With PBEsol+DMFT, we obtain for the (010) surface plane of NiSbO2 in No. 20 (slab thickness = 8.4 Å) a theoretical E_gap of 0.27 eV. Calculations on the (110) surface plane of RaPo in No. 225 (slab thickness = 12.9 Å) with HSE06 yield a valence band maximum below the vacuum level of 4.06 eV.